formula	method	remark	valence band discontinuity (barrier for holes from GaN into HfSiO₄) [eV]
GaN channel with a HfSiO₄ dielectric	r2SCAN with hybrid band edges	a learned potential made the glass	1.49